Q: What does r2SCAN+rVV10 give for Rb2KInCl6 (P2_1/c)?
A: The minimum In–Cl interatomic distance is 2.52 Å, the minimum K–Cl interatomic distance is 2.98 Å and the minimum Rb–Cl interatomic distance is 3.26 Å.

Q: What does r²SCAN give for La2CuAl6Si4 (R-3m)?
A: The R at λ = 450 nm is 49 %, the R at λ = 550 nm is 48 %, the R at λ = 633 nm is 48 % and the R at λ = 650 nm is 49 %.

Task: estimate the r2SCAN+rVV10 result for Ag2PS5 (Cm).
Answer: width of the energy range where the principal components of Re ε differ in sign 0.20 eV and average interband ε₂ between 800 and 2500 nm 3.7

Task: estimate the r²SCAN result for aluminum (P-62m).
Answer: real part of the relative permittivity at 633 nm -60 and imaginary permittivity ε″ at 633 nm 17

Q: What does r²SCAN give for Co3Si (Cmcm)?
A: The Si magnetic moment is -0.05 Bohr magnetons.

Q: What does r²SCAN give for CaIn2Ga (P4/mmm)?
A: The mean Bader basin volume V_Bader of Ca is 14.0 Å³, the mean Bader basin volume V_Bader of In is 27.7 Å³ and the mean Bader basin volume V_Bader of Ga is 25.7 Å³.

Task: estimate the r2SCAN+rVV10 result for KBa3NpS6 (R-3c).
Answer: largest sphere-integrated spin magnetisation 2.38 Bohr magnetons, splitting between spin-up and spin-down bands averaged over the top 1 eV of filled states 0.012 eV, mean spin-splitting energy over the first 1 eV of the unoccupied bands 0.002 eV and stabilization energy of the best altermagnetic state over the best competing magnetic state 1.3 meV per magnetic atom

Task: estimate the r²SCAN result for LaIn(PO4)2 (P-3).
Answer: bulk modulus B 52 GPa